## F-terminated α-Al<sub>2</sub>O<sub>3</sub>(0001) (10.2 F/nm²), ligand transfer F* + AlCl(CH3)2 → Cl* + AlF(CH3)2, which hands Cl to a top Al atom (originally bonded to 2 O and 2 F), 1.37 nm² supercell
r2SCAN+rVV10 results
remark: the starting site has a lower form
length of the new Cl-Al bond in the product: 2.06 Å